First-principles data

We ran r2SCAN on Ni3Cu2Al5 in P4/mmm, No. 123 and found that its average volume per atom is 12 Å³ per atom.